DFT results

According to r²SCAN, rubidium 2-thiobarbiturate in C2/m, No. 12 has a m*_DOS (electrons) of 5.0 mₑ, a 300 K effective density of conduction-band states NC of 2.8e+20 cm⁻³, an energy offset of the second conduction band from the first of 0.15 eV, an effective mass of a hole (m*h) of 2.4 mₑ, a hole DOS mass mdh of 3.9 mₑ and an effective density of states in the valence band at 300 K of 1.9e+20 cm⁻³.
According to r2SCAN+rVV10, InTl4SbCl12 in P4/mmm, No. 123 has a m*_DOS (electrons) of 0.73 mₑ, a 300 K effective density of conduction-band states NC of 1.6e+19 cm⁻³, an energy offset of the second conduction band from the first of 2.66 eV, an effective mass of a hole (m*h) of 2.0 mₑ, a hole DOS mass mdh of 4.2 mₑ and an effective density of states in the valence band at 300 K of 2.2e+20 cm⁻³.